According to DFT-r2SCAN, Ca2Cu5N3 (calcium copper nitride) [Pmm2] has a calculated density of 5.55 g/cm³, a ΔE vs. competing phases of 44 meV per atom, a cohesion energy of 4.15 eV per atom and a density of states at the Fermi energy of 0.18 per eV per atom.

According to DFT-r2SCAN, cubic Laves phase Co2Y has a calculated density of 7.44 g/cm³, a ΔE vs. competing phases of 51 meV per atom, a cohesion energy of 4.61 eV per atom and a density of states at the Fermi energy of 1.05 per eV per atom.

At the DFT-r2SCAN level, Sr3ZrO5 (strontium zirconium oxide) [Pnma] shows a calculated density of 4.95 g/cm³, a ΔE vs. competing phases of 50 meV per atom and a cohesion energy of 6.08 eV per atom.

According to DFT-r2SCAN, Al2KO6Sb [C2/m] has a calculated density of 4.25 g/cm³, a ΔE vs. competing phases of 17 meV per atom and a cohesion energy of 5.29 eV per atom.

According to DFT-r2SCAN, U3N5 (uranium nitride) [C2/c] has a calculated density of 11.30 g/cm³, a ΔE vs. competing phases of 2 meV per atom and a cohesion energy of 6.71 eV per atom.

According to r2SCAN+rVV10, Au2TaTe4 [I-42m] has a calculated density of 8.31 g/cm³, a cohesion energy of 3.86 eV per atom and a density of states at the Fermi energy of 0.72 per eV per atom.

According to r2SCAN+rVV10, Zn2In2Se5 [Pm] has a calculated density of 5.50 g/cm³, a ΔE vs. competing phases of 11 meV per atom and a cohesion energy of 3.21 eV per atom.

At the DFT-r2SCAN level, CuMg2GaS4 (copper magnesium gallium sulfide) [I-4] shows a calculated density of 3.13 g/cm³, a ΔE vs. competing phases of 34 meV per atom and a cohesion energy of 3.91 eV per atom.

At the r2SCAN+rVV10 level, YRhO3 (yttrium rhodium oxide) [Pnma] shows a calculated density of 7.05 g/cm³, a ΔE vs. competing phases of -54 meV per atom and a cohesion energy of 6.24 eV per atom.

At the DFT-r2SCAN level, CaBi2ZrS6 (calcium bismuth zirconium sulfide) [P-3m1] shows a calculated density of 4.78 g/cm³, a ΔE vs. competing phases of 59 meV per atom and a cohesion energy of 4.19 eV per atom.

At the DFT-r2SCAN level, CrFe4Mn3Ti3Zr [Pm] shows a calculated density of 6.64 g/cm³, a cohesion energy of 4.43 eV per atom and a density of states at the Fermi energy of 0.607 per eV per atom.

According to r2SCAN+U, SrMnGeO5 [Cmce] has a calculated density of 5.36 g/cm³ and a ΔE vs. competing phases of 0 meV per atom.

At the DFT-r2SCAN level, Cr2GeSe6Zr [Fdd2] shows a calculated density of 5.34 g/cm³, a ΔE vs. competing phases of 59 meV per atom and a cohesion energy of 4.06 eV per atom.

At the r2SCAN+rVV10 level, O6Ru2S [P212121] shows a calculated density of 5.25 g/cm³, a ΔE vs. competing phases of 66 meV per atom, a cohesion energy of 4.89 eV per atom and a density of states at the Fermi energy of 0.29 per eV per atom.

According to r2SCAN+rVV10, Mg3P2Se2Sn [Pnma] has a calculated density of 3.63 g/cm³, a ΔE vs. competing phases of 82 meV per atom and a cohesion energy of 3.53 eV per atom.

According to r2SCAN+U, Fe6GaIn3MnO18Ti [P3] has a calculated density of 5.82 g/cm³ and a ΔE vs. competing phases of 47 meV per atom.

According to DFT-r2SCAN, Hf2V2Zn3 [P6/mmm] has a calculated density of 9.80 g/cm³, a cohesion energy of 3.99 eV per atom and a density of states at the Fermi energy of 0.558 per eV per atom.

At the r2SCAN+U level, NiCoIr2O6 (nickel cobalt iridium oxide) [R3] shows a calculated density of 9.54 g/cm³, a ΔE vs. competing phases of 133 meV per atom and a density of states at the Fermi energy of 0.28 per eV per atom.

According to DFT-r2SCAN, B2MoO6Sc [C2/c] has a calculated density of 4.28 g/cm³, a ΔE vs. competing phases of 39 meV per atom and a cohesion energy of 6.63 eV per atom.

At the DFT-r2SCAN level, MnRuIrSi (manganese ruthenium iridium silicide) [F-43m] shows a calculated density of 11.97 g/cm³, a cohesion energy of 5.91 eV per atom and a density of states at the Fermi energy of 0.36 per eV per atom.

At the DFT-r2SCAN level, Cu5RuO4 (copper ruthenium oxide) [P-1] shows a calculated density of 7.08 g/cm³, a ΔE vs. competing phases of 52 meV per atom, a cohesion energy of 4.33 eV per atom and a density of states at the Fermi energy of 0.25 per eV per atom.

Experiment gives GeMgO3 (ilmenite, R-3) a density of 4.97 g/cm³. According to DFT-r2SCAN, GeMgO3 [Cc] has a calculated density of 3.46 g/cm³, a ΔE vs. competing phases of 88 meV per atom and a cohesion energy of 5.09 eV per atom.

At the DFT-r2SCAN level, CmCoAl [Imma] shows a calculated density of 10.36 g/cm³, a ΔE vs. competing phases of 76 meV per atom, a cohesion energy of 4.32 eV per atom and a density of states at the Fermi energy of 0.41 per eV per atom.

At the r2SCAN+rVV10 level, antiperovskite Ba3OSn shows a calculated density of 5.65 g/cm³, a ΔE vs. competing phases of -69 meV per atom, a cohesion energy of 4.27 eV per atom and a density of states at the Fermi energy of 0.02 per eV per atom.

At the DFT-r2SCAN level, CuIrO3 (copper iridium oxide) [P2/m] shows a calculated density of 9.23 g/cm³, a ΔE vs. competing phases of 87 meV per atom, a cohesion energy of 4.70 eV per atom and a density of states at the Fermi energy of 0.35 per eV per atom.

According to r2SCAN+rVV10, Sn2O3 (tin oxide) [P21/c] has a calculated density of 6.37 g/cm³ and a cohesion energy of 4.84 eV per atom.

According to r2SCAN+U, Ni3O8P2 [Cmce] has a calculated density of 4.83 g/cm³ and a ΔE vs. competing phases of 23 meV per atom.

According to DFT-r2SCAN, CrSbTb6Te [P-6] has a calculated density of 8.18 g/cm³, a ΔE vs. competing phases of 16 meV per atom and a density of states at the Fermi energy of 0.39 per eV per atom.

At the DFT-HSE06 level, BaSrLa4Re8O24 [Pm] shows a calculated density of 8.93 g/cm³ and a ΔE vs. competing phases of 95 meV per atom.

At the DFT-r2SCAN level, HfN4Si2 [Cc] shows a calculated density of 5.63 g/cm³, a ΔE vs. competing phases of 121 meV per atom and a cohesion energy of 6.34 eV per atom.

At the DFT-r2SCAN level, Ir2PdGe (iridium palladium germanide) [Cm] shows a calculated density of 15.72 g/cm³, a ΔE vs. competing phases of 63 meV per atom, a cohesion energy of 5.77 eV per atom and a density of states at the Fermi energy of 0.57 per eV per atom.

At the DFT-r2SCAN level, MgNb2N4 [C2/m] shows a calculated density of 5.28 g/cm³ and a cohesion energy of 5.90 eV per atom.